1. TiCoAl2 in R-3m, (11-20) slab, thickness t = 5.5 Å: EAM (force field) surface energy 1.32 J/m²